First-principles data

Calculations on a polar tetragonal (P4mm) BaTiO3(001) slab between the (001) faces of two short-circuited iron electrodes (17 cation planes thick, ending in BaO, bcc Fe strained to fit the film, abrupt single-domain model, at the interface that the polarization points toward) with r2SCAN+rVV10 (remark: not checked against measurements) yield a 2D density of O(film)···Fe(electrode) close contacts of 6.4 per nm², a closest O(film)···Fe(electrode) contact of 2.00 Å, a mean contact distance d(O_film–Fe_electrode) of 2.00 Å, a 2D density of Ba(film)···Fe(electrode) close contacts of 31.8 per nm², a closest Ba(film)···Fe(electrode) contact of 2.73 Å and a mean contact distance d(Ba_film–Fe_electrode) of 3.40 Å.